{"formula": "HNMe2 adsorbed on bare α-MoO3(010)", "case": "molecularly adsorbed at 0.77 per nm²", "xc": "r2SCAN+rVV10", "remark": "the gap nearly closes, so it's sensitive to the cell and method", "closest nonbonded contact between adsorbate H and surface O [Å]": 2.51, "maximum change in C–N bond length upon adsorption [Å]": -0.016, "maximum change in C–H bond length upon adsorption [Å]": -0.013}